First-principles data

When hexagonal cadmium selenide (11-20) on top of monoclinic strontium germanate (10-1), coincidence cell 2 is calculated with r²SCAN+rVV10 with HSE06 band edges, the Ev(CdSe) - Ev(SrGeO3) is 2.80 eV and the Ec(CdSe) - Ec(SrGeO3) is -1.01 eV. We ran r²SCAN+rVV10 with HSE06 band edges on Pnnm OsAs2(010) on Fd-3m Si(110), fit 2 and found that its Ev(OsAs2) - Ev(Si) is -0.706 eV and its Ec(OsAs2) - Ec(Si) is -0.568 eV. We ran r²SCAN+rVV10 with HSE06 band edges on Fm-3m LiI(100) on P63/mmc Li3P(0001), fit 3 and found that its Ev(LiI) - Ev(Li3P) is -2.56 eV and its Ec(LiI) - Ec(Li3P) is 1.11 eV. When cubic zirconium oxysulfide (100) on top of t-ZrO2(001) is calculated with r²SCAN+rVV10 with HSE06 band edges, the Ev(ZrOS) - Ev(ZrO2) is 2.08 eV and the Ec(ZrOS) - Ec(ZrO2) is -0.126 eV. When cubic ScPtSb(100) on top of sodalite-type tetracalcium trialuminate (100) is calculated with r²SCAN+rVV10 with HSE06 band edges, the Ev(ScPtSb) - Ev(Ca4Al6O13) is 4.82 eV and the Ec(ScPtSb) - Ec(Ca4Al6O13) is -0.00299 eV. We ran r²SCAN+rVV10 with HSE06 band edges on rhombohedral molybdenum disulfide (0001) on top of half-Heusler LiAlSi(110) and found that its Ev(MoS2) - Ev(LiAlSi) is -0.858 eV and its Ec(MoS2) - Ec(LiAlSi) is 0.0888 eV. When I-42d CdGeAs2(100) on Pm-3m BaSnO3(100), fit 2 is calculated with r²SCAN+rVV10 with HSE06 band edges, the Ev(CdGeAs2) - Ev(BaSnO3) is 2.09 eV and the Ec(CdGeAs2) - Ec(BaSnO3) is -0.0410 eV. When cubic zirconia(110) on top of tetragonal InGaSb2(112) [zincblende (110)] is calculated with r²SCAN+rVV10 with HSE06 band edges, the Ev(ZrO2) - Ev(InGaSb2) is -3.58 eV and the Ec(ZrO2) - Ec(InGaSb2) is 1.30 eV.